DFT results

Within DFT (r2SCAN), an In atom (bonded to 5 O; 3.21 Å from the defect) at an O vacancy holding one H (charge +1; as H on metal; the missing O was bonded to 1 In, 1 Ga and 1 Zn; nearest metals Ga at 2.0 Å, Zn at 2.0 Å, In at 2.2 Å, In at 3.2 Å and In at 3.3 Å) in a-In–Ga–Zn–O with cation ratio In:Ga:Zn = 4:2:3 (remark: such values missed their lab check, which had only other elements; a learned potential made the glass; includes a lasting rearrangement of the glass) is found to have a ¹¹⁵In NMR quadrupolar coupling parameter C_Q of -152 MHz and an electric-field-gradient (EFG) asymmetry η of 0.87.
Within HSE06 on r2SCAN geometries, an In atom (bonded to 5 O; to 6 O without the defect; 2.32 Å from the defect) at an O vacancy (charge +2; the missing O was bonded to 4 In; nearest metals In at 2.1 Å, In at 2.2 Å, In at 2.3 Å, In at 2.3 Å and In at 3.4 Å) in amorphous indium-zinc oxide (5:1 In:Zn) (remark: such values missed their lab check, which had only other elements; a learned potential made the glass; includes a lasting rearrangement of the glass) is found to have a ¹¹⁵In NMR quadrupolar coupling parameter C_Q of -237 MHz.
An In atom (bonded to 5 O at 2.05 to 2.37 Å) in a-In–Ga–Zn–O with cation ratio In:Ga:Zn = 2:2:1 (no defects, quench #4) was studied in r2SCAN with semicore states (remark: such values missed their lab check, which had only other elements; a learned potential made the glass; the sign means little, as η is near 1), where its ¹¹⁵In NMR quadrupolar coupling parameter C_Q equals -219 MHz.
An In atom (bonded to 5 O at 2.07 to 2.22 Å) in a-In–Ga–Zn–O with cation ratio In:Ga:Zn = 3:1:1 (no defects, quench #3) was studied in DFT (r2SCAN) (remark: such values missed their lab check, which had only other elements; a learned potential made the glass), where its ¹¹⁵In NMR quadrupolar coupling parameter C_Q equals -163 MHz and its electric-field-gradient (EFG) asymmetry η equals 0.61.
Within LAK on r2SCAN geometries, an In atom (neighbours O at 2.05, 2.15, 2.15, 2.16 and 2.33 Å; nearest metal In at 3.16 Å; 2.83 Å from the defect) at an O vacancy (charge +2; the missing O was bonded to 3 In; nearest metals In at 2.5 Å, In at 2.7 Å, In at 2.8 Å, In at 2.9 Å and In at 3.6 Å) in amorphous form of In2O3 (remark: such values missed their lab check, which had only other elements; a learned potential made the glass) is found to have a ¹¹⁵In NMR quadrupolar coupling parameter C_Q of 376 MHz and an electric-field-gradient (EFG) asymmetry η of 0.50.
An In atom (bonded to 5 O and 1 H; to 6 O without the defect; 2.15 Å from the defect) at an O vacancy holding one H (charge +1; as H on metal; the missing O was bonded to 1 In and 2 Ga; nearest metals Ga at 1.7 Å, In at 2.2 Å, Ga at 2.5 Å, Zn at 3.0 Å and Ga at 3.5 Å) in low-density a-InGaZnO4 (ρ = 5.53 g/cm³) was studied in HSE06 on r2SCAN geometries (remark: such values missed their lab check, which had only other elements; a learned potential made the glass), where its ¹¹⁵In NMR quadrupolar coupling parameter C_Q equals 232 MHz.
An In atom (with a share of the trapped electrons; neighbours O at 2.14, 2.28 and 2.31 Å; nearest metal In at 3.00 Å; 2.92 Å from the defect) at an O vacancy holding one H (charge -1; as H on metal; the missing O was bonded to 4 In; nearest metals In at 1.9 Å, In at 2.4 Å, In at 2.7 Å, In at 2.9 Å and In at 3.5 Å) in a-In–Ga–Zn–O with cation ratio In:Ga:Zn = 2:1:1 was studied in HSE06 on r2SCAN geometries (remark: such values missed their lab check, which had only other elements; a learned potential made the glass; it may ionize in a larger cell; metals trap two of the electrons, and in HSE06 such forms are almost never as stable as charge +1), where its ¹¹⁵In NMR quadrupolar coupling parameter C_Q equals -302 MHz and its electric-field-gradient (EFG) asymmetry η equals 0.81.
Within HSE06 on r2SCAN geometries, an In atom (bonded to 5 O; 3.42 Å from the defect) at interstitial H (charge -1; as H on metal; nearest metals Zn at 1.6 Å, Zn at 1.8 Å, Zn at 1.8 Å, Zn at 2.5 Å and Zn at 3.3 Å) in amorphous In-Zn oxide (In:Zn = 1:3) (remark: such values missed their lab check, which had only other elements; a learned potential made the glass; usually not the lowest form at this charge; the sign means little, as η is near 1) is found to have a ¹¹⁵In NMR quadrupolar coupling parameter C_Q of -268 MHz.